* ordered InAs0.2Sb0.8 (R3m), keeping the Ga5AsSb4 lattice: PBEsol DOS within ~0.2 eV of E_F 0.032 states/eV per atom
* ZrMoSe3Te (P3m1): LDA DOS within ~0.2 eV of E_F 0.573 states/eV per atom
* intermetallic Mg2AuAg (P4/mmm): OFR2 DOS within ~0.2 eV of E_F 0.277 states/eV per atom, average v_F 11.87 10⁵ m/s, ΔE relative to Fm-3m 13.34 meV atom⁻¹
* Sc2HfN3 (scandium hafnium nitride) (P-3m1): PBEsol DOS within ~0.2 eV of E_F 0.174 states/eV per atom, G_H 180.2 GPa, Young's modulus (Voigt–Reuss–Hill average) 430.0 GPa, elastic constant C11 475.9 GPa, elastic constant C12 111.2 GPa, elastic constant C13 117.0 GPa
* Mg2HfZn3 (P4/mmm): HSE06 DOS within ~0.2 eV of E_F 0.288 states/eV per atom, G_H 39.14 GPa, Young's modulus (Voigt–Reuss–Hill average) 97.95 GPa, elastic constant C11 98.01 GPa, elastic constant C12 59.59 GPa, elastic constant C13 50.25 GPa
* intermetallic CaIrAl3 (I4mm): PBEsol DOS within ~0.2 eV of E_F 0.540 states/eV per atom, direction-averaged ω_p 5.495 eV, intraband plasma energy for polarisation parallel to the basal plane 5.707 eV, free-carrier plasma energy in the c direction 5.042 eV, orientationally averaged ρλ figure of merit 10.44 10⁻¹⁶ Ω m², ρλ perpendicular to the c-axis 9.699 10⁻¹⁶ Ω m²
* WZrO4 (Imm2), on the lattice of WMoO4: r2SCAN DOS within ~0.2 eV of E_F 0.262 states/eV per atom
* intermetallic NbRuMo4 (Cmm2): TPSS DOS within ~0.2 eV of E_F 0.891 states/eV per atom, electron spin polarization in an energy window around E_F -8.48 %, maximum site-projected spin moment 0.647 μB
* CaFeMnP2 (calcium iron manganese phosphide) (I-4m2): PBEsol DOS within ~0.2 eV of E_F 0.899 states/eV per atom, G_H 85.59 GPa, Young's modulus (Voigt–Reuss–Hill average) 201.3 GPa, elastic constant C11 269.0 GPa, elastic constant C12 68.58 GPa, elastic constant C13 55.44 GPa
* GeSbTe3 (R3m), under uniaxial strain of -0.8% in the [1-100] direction: r2SCAN+rVV10 DOS within ~0.2 eV of E_F 0.452 states/eV per atom, strain energy 0.334 meV atom⁻¹, σ (uniaxial, tension positive) -0.442 GPa
* TiIrCu (Cmcm), on the lattice of TiCoCu: AM05 DOS within ~0.2 eV of E_F 0.447 states/eV per atom
* intermetallic RuNi4Al5 (P4/mmm): PBEsol DOS within ~0.2 eV of E_F 0.459 states/eV per atom, G_H 92.49 GPa, Young's modulus (Voigt–Reuss–Hill average) 236.8 GPa, elastic constant C11 256.8 GPa, elastic constant C12 139.6 GPa, elastic constant C13 141.0 GPa
* intermetallic IrCu7 (P4/mmm): HSE12 DOS within ~0.2 eV of E_F 0.247 states/eV per atom
* intermetallic Ca2MgCo2 (Immm), keeping the Ca2MgRh2 lattice: HSE06 DOS within ~0.2 eV of E_F 0.499 states/eV per atom, electron spin polarization in an energy window around E_F -21.32 %, maximum site-projected spin moment 1.910 μB
* Zn2InSb2 (zinc indium antimonide) (P-3m1): r2SCAN+SOC DOS within ~0.2 eV of E_F 0.313 states/eV per atom
* intermetallic Au3Ag2In (P-6m2), [11-20], [0001] shear strain component = +1.5%: r2SCAN DOS within ~0.2 eV of E_F 0.264 states/eV per atom, strain energy 0.500 meV atom⁻¹, shear stress 0.505 GPa
* Ag2Ga2STe3 (P3m1): PBEsol+D3(BJ) DOS within ~0.2 eV of E_F 0.739 states/eV per atom
* Fe2Co3Ge (iron cobalt germanide) (P-3m1), under uniaxial strain of -1% in the [0001] direction: LDA DOS within ~0.2 eV of E_F 0.784 states/eV per atom, electron spin polarization in an energy window around E_F -54.89 %, maximum site-projected spin moment 2.942 μB
* intermetallic Li2Al (Cmcm): HSE06 DOS within ~0.2 eV of E_F 0.213 states/eV per atom
* intermetallic CuAl (Cmme), keeping the AgAl lattice: WC (remark: doubtful) DOS within ~0.2 eV of E_F 0.348 states/eV per atom
* Zr2V2CN (P2/m): HSEsol DOS within ~0.2 eV of E_F 0.423 states/eV per atom
* Sc2PSe (P4/mmm): TPSS DOS within ~0.2 eV of E_F 0.375 states/eV per atom, average v_F 6.526 10⁵ m/s
* CoSn2 (I4/mcm), -3% uniaxial strain along [110]: HSE06 DOS within ~0.2 eV of E_F 0.321 states/eV per atom, strain energy 10.63 meV atom⁻¹, σ (uniaxial, tension positive) -6.357 GPa
* Ba2N2Br (C2/c), -1.6% uniaxial strain along [100]: r2SCAN DOS within ~0.2 eV of E_F 0.451 states/eV per atom, strain energy 0.902 meV atom⁻¹, σ (uniaxial, tension positive) -0.727 GPa
* InZnAs2 (indium zinc arsenide) (P2/m), keeping the InAuAs2 lattice: optB88-vdW DOS within ~0.2 eV of E_F 0.486 states/eV per atom, average v_F 6.561 10⁵ m/s
* ScGe2SbSe5 (P3m1): HSE06 DOS within ~0.2 eV of E_F 0.114 states/eV per atom
* MgTaCo2 (P4/mmm), +1.6% biaxial strain in the (001) plane: PBEsol DOS within ~0.2 eV of E_F 0.859 states/eV per atom, average v_F 2.663 10⁵ m/s, maximum site-projected spin moment 0.000 μB, strain energy 4.892 meV atom⁻¹, direction-averaged in-plane stress σ_ip (positive for tension) 3.295 GPa, electron spin polarization in an energy window around E_F 27.66 %
* intermetallic HfMnAu4 (P4/mmm): r2SCAN DOS within ~0.2 eV of E_F 0.344 states/eV per atom, electron spin polarization in an energy window around E_F 15.30 %, maximum site-projected spin moment 4.325 μB
* intermetallic MgYCu2 (P6_3/mmc): r2SCAN DOS within ~0.2 eV of E_F 0.717 states/eV per atom
* Ba2Zn2SiGe (P-6m2): PBEsol DOS within ~0.2 eV of E_F 0.318 states/eV per atom, G_H 31.68 GPa, Young's modulus (Voigt–Reuss–Hill average) 77.71 GPa, elastic constant C11 97.82 GPa, elastic constant C12 26.08 GPa, elastic constant C13 27.51 GPa
* Pd3Sn (Pmmn), on the lattice of Cu3Sn: vdW-DF2 (remark: doubtful: it relaxed to a cell whose proportions differ from the given one's by over 8%) DOS within ~0.2 eV of E_F 0.380 states/eV per atom
* Ti5Ag3 (P-4m2): vdW-DF DOS within ~0.2 eV of E_F 1.274 states/eV per atom, electron spin polarization in an energy window around E_F 20.37 %, maximum site-projected spin moment 0.873 μB